Calculated properties

Within DD-RSH-CAM with spin-orbit coupling, SbAs3Se6 in P21, #4 is found to have a calculated E_g^dir − E_g (DD-RSH-CAM) of 0.12 eV.
Within r2SCAN+rVV10, TaMn3 in P3m1, #156 is found to have a shear modulus of 107 GPa and a Young's modulus of 244 GPa.